DFT results

We ran DFT-PBEsol on orthorhombic IrAsTe in Pca2₁, No. 29 (remark: doubtful) and found that its static k value is 25.2. When In5P2As3 in Cm (at 6 GPa) is calculated with DFT-PBEsol, the mean atomic volume is 24.9 Å^3/atom. We ran SCAN on tetragonal TiRuCN in I4̄m2, No. 119 and found that its N(E) within ~0.2 eV of E_F is 0.641 states/eV per atom. When orthorhombic Sn₄GePb₃ in Pmm2, No. 25 is calculated with DFT-r2SCAN, the D_calc is 6.734 g/cm³, the avg. NN distance r_NN is 2.828 Å, the unit-cell edge length a is 4.648 Å, the length of lattice vector b is 4.656 Å, the cell parameter along the c axis is 13.32 Å and the mean distance between the lead site and the 4 closest atoms is 2.923 Å. We ran WC on MgGa2Te4 in I-4 and found that its hole effective mass (harmonic mean over directions) is 0.257 m_e. We ran MACE-MPA-0 (machine-learned potential) on BePb4S5 in R-3m and found that its ΔE_f is -0.39 eV/atom. We ran optB86b-vdW on CaZn3SeTe3 in R3m and found that its mean atomic volume is 30.4 Å^3/atom. As measured, unstrained LaGaO3 (orthorhombic perovskite, Pnma) has a band gap of 4.4 eV. We ran B1WC on rhombohedral LaGaO₃ (+2.4% uniaxial strain along [1-100]) and found that its computed band gap is 5.04 eV.